Calculated properties

Task: estimate the DFT-r2SCAN result for K₃Nb₃Si₂O₁₃ (P6̄2c).
Answer: nearest-neighbour Si–O distance 1.61 Å, nearest-neighbour Nb–O distance 1.95 Å and nearest-neighbour K–O distance 2.84 Å

Task: estimate the DFT-r2SCAN result for CeMgPd₂As₂ (P3̄m1).
Answer: nearest-neighbour Pd–As distance 2.54 Å, nearest-neighbour Mg–Pd distance 2.77 Å and nearest-neighbour Ce–As distance 3.05 Å

Task: estimate the DFT-r2SCAN result for CrTi₂Te₄ (C2/m).
Answer: nearest-neighbour Ti–Te distance 2.75 Å and nearest-neighbour Cr–Te distance 2.83 Å

Q: What does DFT-r2SCAN give for 5H-CaAlSi?
A: The nearest-neighbour Al–Si distance is 2.42 Å, the nearest-neighbour Ca–Al distance is 3.10 Å and the nearest-neighbour Ca–Si distance is 3.15 Å.

Task: estimate the DFT-r2SCAN result for VCrC₂ (R3̄m).
Answer: nearest-neighbour Cr–C distance 2.07 Å and nearest-neighbour V–C distance 2.07 Å

Task: estimate the DFT-r2SCAN result for EuGa2Al2 (I4/mmm).
Answer: distance between nearest gallium atoms 2.49 Å, nearest-neighbour Ga–Al distance 2.60 Å and nearest-neighbour Eu–Ga distance 3.27 Å

Task: estimate the DFT-r2SCAN result for Mg₃Rh₄In (R3̄m).
Answer: nearest-neighbour Mg–Rh distance 2.66 Å and nearest-neighbour Rh–In distance 2.71 Å

Q: What does DFT-r2SCAN give for barium hexagallate (BaGa₁₂O₁₉) (P6₃mc)?
A: The nearest-neighbour Ga–O distance is 1.84 Å and the nearest-neighbour Ba–O distance is 2.84 Å.

Q: What does r²SCAN+rVV10 give for Rb₂CdAsH (P2₁/m)?
A: The nearest-neighbour Cd–H distance is 1.88 Å, the nearest-neighbour Cd–As distance is 2.61 Å and the nearest-neighbour Rb–H distance is 2.89 Å.

Task: estimate the DFT-r2SCAN result for TiAuZn4 (P6/mmm).
Answer: distance between nearest zinc atoms 2.46 Å, nearest-neighbour Ti–Zn distance 2.82 Å and nearest-neighbour Ti–Au distance 2.85 Å

Q: What does r²SCAN+rVV10 give for Na₄YbSi₂Te₆ (C2)?
A: The distance between nearest silicon atoms is 2.34 Å, the nearest-neighbour Si–Te distance is 2.52 Å, the nearest-neighbour Yb–Te distance is 3.14 Å and the nearest-neighbour Na–Te distance is 3.16 Å.

Q: What does DFT-r2SCAN give for CaGaSn₂ (P4/mmm)?
A: The nearest-neighbour Ca–Ga distance is 3.19 Å and the distance between nearest tin atoms is 3.19 Å.

Task: estimate the DFT-r2SCAN result for AgCuO₂ (P2₁/c).
Answer: nearest-neighbour Cu–O distance 1.85 Å and nearest-neighbour Ag–O distance 2.15 Å

Q: What does DFT-r2SCAN give for Ca₃PdCu (P2₁/m)?
A: The distance between nearest copper atoms is 2.38 Å, the nearest-neighbour Ca–Pd distance is 2.98 Å and the nearest-neighbour Ca–Cu distance is 3.00 Å.

Task: estimate the r²SCAN+rVV10 result for ordered Rb₀.₂₅K₀.₅Na₀.₂₅I (P2/m).
Answer: nearest-neighbour Na–I distance 3.35 Å, nearest-neighbour K–I distance 3.42 Å and nearest-neighbour Rb–I distance 3.53 Å

Q: What does DFT-r2SCAN give for Co₃Ir (I4/mmm)?
A: The distance between nearest cobalt atoms is 2.57 Å and the nearest-neighbour Co–Ir distance is 2.57 Å.